Computed values

compound, case, functional, remark, isotropic ¹H hyperfine coupling [MHz], principal ¹H hyperfine value (smallest in size) [MHz], principal ¹H hyperfine value (middle in size) [MHz], principal ¹H hyperfine value (largest in size) [MHz]
amorphous InGaZnO4 of low density (5.24 g/cm³), "H atom (neighbours Ga at 1.60 Å (which has 3 O), Zn at 1.93 Å (3 O); nearest O at 2.69 and 2.72 Å) at an O vacancy holding two H (charge +1; as two H on metals; the missing O was bonded to 2 Ga and 2 Zn; nearest metals Ga at 1.8 Å, Zn at 2.1 Å, Ga at 2.7 Å, Zn at 3.0 Å and Zn at 3.6 Å)", LAK on r2SCAN geometries, a learned potential made the glass; the structure isn't a minimum in HSE06; this form is never the stable one in HSE06, 6.2, 4.7, 4.9, 9.1